- Li2GeSe3 (space group Imm2): PET-OMat-S (machine-learned potential) bulk modulus 28 GPa
- V2NbGa2 (space group P4/mbm), -0.8% uniaxial strain along [110]: DFT (PBEsol) density of states within about 0.2 eV of the Fermi level 0.511 states/eV per atom, energy relative to the unstrained cell 0.687 meV/atom, uniaxial stress, positive in tension -1.920 GPa
- K2SrCdSb2 (space group P-4m2), cell parameters taken from Rb2SrCdSb2: r2SCAN meta-GGA calculated band gap 0.85 eV
- BTe (space group Fmm2): r2SCAN+rVV10 (remark: doubtful) hole mass (harmonic mean over directions) 0.278 m_e
- VAu7 (space group I4/mmm), cell parameters taken from VPd7: WC net moment 0.29 μB/atom
- RhBiSe (space group P2_13), (111) in-plane biaxial strain of +1%: sX-LDA calculated smallest direct gap 0.811 eV
- CdGeTeO6 (space group P312): SCAN energy of formation -1.49 eV/atom
- Ba2Mg4CoPt (space group Pm): HSE06 hybrid DFT (remark: doubtful: it includes the strain energy of another functional's geometry) energy relative to the Amm2 order with 67% unlike pairs 1.704 meV/atom
- CoTeO (space group P4/nmm): DFT (PBEsol) energy of formation -0.42 eV/atom
- LiCoN (space group Pmn21), +1.5% biaxial strain in the (010) plane: DFT (PBEsol) calculated band gap 0.00 eV
- Sr3Al3Si2SbO14 (space group P321), (0001) in-plane biaxial strain of -0.75%: HSE06 hybrid DFT volume 12.7 Å³/atom
- Ni2PtAl3 (space group P3m1), (10-10) in-plane biaxial strain of +1%: HSE06 hybrid DFT calculated band gap 0.00 eV